DFT results

crystal  case  method  remark  result
polar o-phase (Pca21) HfO2 (001) film with 3 layers of metal ions and vacuum on both sides  polarization along c, per 26 Å² cell: 2 H2O on each side, 1 H⁺ removed from the positive side and added to the negative side  r2SCAN+rVV10  not checked against measurements  spacing between cation layers 1 and 2 (counted from the polarization's positive face) 2.522 Å; spacing between cation layers 2 and 3 (counted from the polarization's positive face) 2.500 Å
polar o-phase (Pca21) ZrO2 (111) film with 8 layers of metal ions and vacuum on both sides  polarized along c, with F⁻ adsorbates on the positive surface and fluorine substituted for oxygen on the negative, each at a coverage of 1 per 46 Å²  r2SCAN+rVV10  not checked against measurements  spacing between cation layers 1 and 2 (counted from the polarization's positive face) 2.972 Å; spacing between cation layers 2 and 3 (counted from the polarization's positive face) 2.959 Å; spacing between cation layers 3 and 4 (counted from the polarization's positive face) 2.964 Å; spacing between cation layers 4 and 5 (counted from the polarization's positive face) 2.966 Å; spacing between cation layers 5 and 6 (counted from the polarization's positive face) 2.966 Å; spacing between cation layers 6 and 7 (counted from the polarization's positive face) 2.972 Å
free-standing (100) slab of antipolar orthorhombic (Pbca) Hf0.5Zr0.5O2 with 6 cation layers  indexed with a = 10.0 Å, b = 5.2 Å, c = 5.1 Å, alternating Hf/Zr layers, coverage of 2 H2O per 27 Å² surface cell on each side  r2SCAN+rVV10  not checked against measurements  spacing between cation layers 1 and 2 (counted from the surface, mean of both faces) 2.311 Å; spacing between cation layers 2 and 3 (counted from the surface, mean of both faces) 2.697 Å; spacing between cation layers 3 and 4 (counted from the surface, mean of both faces) 2.315 Å